Computed values

* YAgS2 (C2/m): GGA-PBEsol B_0 58 GPa
* Cd1 Cu2 Ge1 S3 Se1 (Cm): LC-ωPBE B_0 81 GPa
* Ca2 Cu1 P2 Pd1 (P-6m2): MACE-MPA-0 (machine-learned potential) B_0 73 GPa
* Hf5 W1 (P4/mmm): GAM B_0 121 GPa
* Al2 At2 Se1 Te1 (P-1): DFT-LDA B_0 14 GPa
* Ca1 Ir2 Y1 (P4/mmm): PET-OMat-S (machine-learned potential) B_0 96 GPa
* marcasite FeTe2, P = 1.5 GPa: r²SCAN B_0 105 GPa
* TiNiCuAl (F-43m): GGA-PBEsol B_0 165 GPa
* YScIn2N4 (P4/mmm): HSE B_0 187 GPa
* SrCaY2Au4Zn4 (C2/m): PET-MAD-S 1.6 (machine-learned potential) B_0 58 GPa
* Au1 Mg1 Pt1 Sc1 (F-43m): r²SCAN B_0 123 GPa
* Ag1 Au1 Cu1 (Imm2): GGA-PBEsol B_0 149 GPa
* ordered Ta0.5Nb0.5N (P-6): PET-OMat-S (machine-learned potential) B_0 306 GPa
* Sb2 Sn2 Te5 (P-3m1): rVV10 B_0 37 GPa
* P1 Pd3 Y1 (I4mm): r²SCAN B_0 144 GPa
* Hg1 O6 Pb2 Zn1 (R3): GGA-PBEsol B_0 131 GPa
* Al3 Bi4 Ga2 P1 (R3m): PET-OMat-S (machine-learned potential) B_0 41 GPa
* Ba2 Co1 Cu2 O2 Se2 (I4/mmm): GGA-PBEsol B_0 77 GPa
* Bi2 Pd1 (I4/mmm): GGA-PBEsol B_0 67 GPa
* Au1 Mg1 Pd1 Ti1 (F-43m): GGA-PBEsol B_0 137 GPa
* P2Te3 (C2/m): PET-MAD-S 1.6+D3(BJ) (machine-learned potential) B_0 24 GPa
* ZrPdP (P-62m): GGA-PBEsol B_0 180 GPa
* Zn3SeTe2 (P3m1): Stillinger-Weber (force field) B_0 69 GPa
* NbMo2Si6 (C222): GGA-PBEsol B_0 209 GPa